{"compound": "amorphous SiO2 with 4.1 OH per 100 Å² of surface", "system": "tricarbonyl(1,3-cyclohexadiene)ruthenium adsorbed on a full inhibitor layer of acetic acid (bound by AcOH + OH* → C2H3O2* + H2O; 3.4 per nm²), 1.45 nm² cell", "method": "rev-vdW-DF2//r2SCAN+rVV10", "remark": "not checked against measurements; one patch of a glass that a learned potential made; the slab has a lower form", "E_ads of the molecule (negative = bound) [eV]": -0.63}